- AgNaCl2 in P3m1: GGA-PBE mean electron mass 0.40 electron masses
- SnHf2SiO8 in Cmm2: GGA-PBE mean electron mass 0.47 electron masses
- KLuF4 in R-3m: GGA-PBEsol mean electron mass 0.52 electron masses
- YNbO4 in P21/c: GGA-PBE (remark: doubtful) mean electron mass 0.67 electron masses
- β-Si3N4 in P63/m, +1.5% biaxial strain in the (0001) plane: GFN1-xTB (tight binding) mean electron mass 1.23 electron masses [experimental value: Si3N4 (amorphous): electron mass = 0.5 m_e (film, approximate value)]
- La3ScO6 in Cm: r²SCAN+rVV10 mean electron mass 3.14 electron masses
- SnCdO2 in P4mm: mBJ mean electron mass 0.46 electron masses
- Ti2HfBa3O9 in Amm2, [001] axis strained uniaxially by -1%: rSCAN mean electron mass 0.91 electron masses
- S2SiO6 in P21/c: DFT-LDA (remark: doubtful) mean electron mass 2.06 electron masses
- GeSi11 in Pmm2, [010] axis strained uniaxially by +2%: GGA-PBEsol (remark: doubtful: the gap is so narrow that the bands may be inverted) mean electron mass 0.27 electron masses
- Al2AsPO8 in P222, (100)-plane biaxial strain: -2.4%, cell clamped out of plane: optB88-vdW mean electron mass 0.76 electron masses
- SnSi5Ge6 in Pm: GFN1-xTB (tight binding) mean electron mass 0.34 electron masses
- MoS2, two-dimensional (2D) nanosheet: GGA-PBE mean electron mass 0.47 electron masses
- Zn5Mg3O8 in P3m1, shear strain of +1.5% between the [11-20] and [0001] directions: GGA-PBE mean electron mass 0.23 electron masses
- NaOH in R3m, +0.75% shear strain between [0001] and [11-20]: GGA-PBEsol mean electron mass 0.43 electron masses
- PbSnZr2O6 in P4/mmm: optB88-vdW (remark: doubtful) mean electron mass 0.27 electron masses
- MnCl2 in C2/m, -2% biaxial strain parallel to (001): rev-vdW-DF2 (remark: doubtful) mean electron mass 2.03 electron masses
- As, sheet, +1% uniaxial strain in its plane, at right angles to a shortest lattice vector: revTPSS mean electron mass 0.39 electron masses
- PtSe2, sheet, +1% uniaxial strain in its plane, at right angles to a shortest lattice vector: LDA (VWN) (remark: doubtful) mean electron mass 0.28 electron masses
- Li3Na2F5 in I4/mmm, +1.5% biaxial strain parallel to (001): PW91 mean electron mass 0.78 electron masses
- ZnSiN2 in R3m: r²SCAN+rVV10 mean electron mass 0.24 electron masses
- ZrSiC2 in P63mc: GGA-PBEsol mean electron mass 0.21 electron masses
- Cd4Te3Se in P-43m, shear strain of +3.6% between the [001] and [110] directions: GGA-PBEsol mean electron mass 0.05 electron masses
- AlBN2 in Pmm2: vdW-DF mean electron mass 0.53 electron masses
- Pb2AsTaO6 in Amm2: DFT-LDA mean electron mass 0.42 electron masses
- GeSi7 in R3m, (0001)-plane biaxial strain: +2%, cell clamped out of plane: GFN1-xTB (tight binding) mean electron mass 0.36 electron masses
- BiInLi2S4 in C2/m: GGA-PBEsol mean electron mass 0.71 electron masses
- Pb2ZrSnO6 in Fm-3m: PW91 mean electron mass 0.29 electron masses
- SnPb5S4Se2 in P1: r²SCAN (remark: doubtful: the gap is so narrow that the bands may be inverted) mean electron mass 0.13 electron masses
- GaCuSiO4 in Cc, -1.5% biaxial strain parallel to (001): GGA-PBE mean electron mass 1.41 electron masses
- SnGe2Si3N8 in Pm: GGA-PBE mean electron mass 0.38 electron masses
- Sn2GeSi3N8 in Pm: r²SCAN mean electron mass 0.33 electron masses